We ran r²SCAN on B2NP (P-4m2) and found that its mean atomic volume is 9 Å3/atom.

When RbTeTl (R3m, rhombohedral) is calculated with r²SCAN, the mean atomic volume is 44 Å3/atom.

When CsH2RbS2 (Pm, monoclinic) is calculated with WC, the theoretical minimum direct energy gap is 3.013 eV.

When CaLaNO (R3m, rhombohedral) is calculated with r²SCAN, the electron effective mass is 0.63 m₀.

When AlBCu2Se4 (I-4, tetragonal) is calculated with PBEsol, the minimum optical phonon frequency ω_min at the Γ point (imaginary modes negative) is 65.66 1/cm, the average high-frequency dielectric constant is 9.118 and the n_avg (long-wavelength limit, mean over directions) is 3.020.

We ran PBEsol+SOC on CuAu-type InMg and found that its theoretical bandgap is 0.0 eV.

When AuMg4Rh (P4/mmm, tetragonal) is calculated with r²SCAN, the minimum optical phonon frequency ω_min at the Γ point (imaginary modes negative) is 54.12 1/cm.

We ran r²SCAN on CuIn5Zr (P4/mmm, tetragonal) and found that its mean density of states in a window of roughly ±0.2 eV centred on EF is 0.429 states/eV per atom.

We ran r²SCAN on Al2GaPd2 (C2/m, monoclinic) and found that its mean atomic volume is 16 Å3/atom.

When AlIr2SiSr2 (P4mm, tetragonal) ((001)-plane biaxial strain: -4.5%) is calculated with PBEsol, the mean density of states in a window of roughly ±0.2 eV centred on EF is 0.711 states/eV per atom, the strain energy per atom is 54.18 meV atom⁻¹ and the average in-plane stress (tensile positive) is -7.366 GPa.

We ran PET-OMAD-S (machine-learned potential) on Pb4CdSTe4 (R-3m) (+1.6% biaxial strain in the (0001) plane) and found that its mean atomic volume is 31 Å3/atom.

When ZrIn2Ga (I4/mmm) is calculated with LDA, the minimum optical phonon frequency ω_min at the Γ point (imaginary modes negative) is 87.30 1/cm.

We ran PET-MAD-S 1.6 (machine-learned potential) on Cd4SnS5 (I4/mmm) (remark: without LO-TO splitting) and found that its highest optical phonon frequency at Γ is 276 1/cm.

When IrSrZn (P-6m2, hexagonal) is calculated with PET-OMat-S (machine-learned potential), the Hill shear modulus is 24.24 GPa, the Young's modulus E in the Hill approximation is 64.66 GPa, the elastic stiffness coefficient c11 is 124.6 GPa, the elastic stiffness coefficient c12 is 85.34 GPa, the elastic stiffness coefficient c13 is 33.81 GPa and the elastic stiffness coefficient c33 is 74.65 GPa.

When Cu2Ni3Sn2 (R-3m, rhombohedral) is calculated with MACE-MPA-0 (machine-learned potential), the elastic stiffness coefficient c44 is 13.47 GPa, the Hill-averaged Poisson ratio is 0.395, the polycrystalline longitudinal sound velocity is 4.048 km/s, the transverse sound velocity vt of the polycrystalline aggregate is 1.687 km/s and the elastic Debye temperature θD is 233.3 K.

We ran revTPSS on Al2BiSbTi8 (P-1, triclinic) and found that its theoretical bandgap is 0.0 eV.